DFT results

Compound & Case & Theory & Remark & Mean net Bader charge of Bi [e] & Mean net Bader charge of Hf [e] & Mean net Bader charge of O [e] \\
\hline
Bi-doped tetragonal (P42/nmc) HfO$_2$ with Bi on 6.25% of cation sites and compensating vacancies on 1.56% of O sites & cell and ions relaxed to zero stress, single Hf$_{30}$Bi$_2$O$_{63}$ SQS cell & r²SCAN+rVV10 & the tetragonal cell is distorted, and is tetragonal only on average & 2.01 & 2.73 & -1.36 \\